## Pd<sub>4</sub>CoCu<sub>3</sub>O<sub>8</sub> (space group R-3m, No. 166)
CHGNet 0.3.0 (machine-learned potential) results
average volume per atom: 11.4 Å^3/atom

## CrRh<sub>4</sub> (space group I4/m, No. 87), -3% isotropic strain within the (001) plane
rSCAN results
DOS within ~0.2 eV of E<sub>F</sub>: 0.919 states/eV per atom
degree of spin polarisation around E<sub>F</sub>: 29.75 %
maximum local spin moment: 2.755 μB